Simulation summary

## Ge jump along the O-Si⁴⁺-O unit around site 28 (Si-O-Si bond angles of 158° and 135°) in model D of the Si(110)-SiO2 interface
r²SCAN (VASP, relaxed) results
formation energy relative to the atom in crystalline Si: 4.69 eV
energy change in the hop: -0.862 eV

## Σ7(123) molybdenum bicrystal interface with oxygen incorporated interstitially at site 3
PET-MAD (a learned potential) results
segregation energy per defect: -2.26 eV
boundary energy: -0.206 J/m²
excess volume: 0.496 Å